Calculated properties

CdPt$_5$Si (P4/mmm, tetragonal); r²SCAN; computed band gap 0.00 eV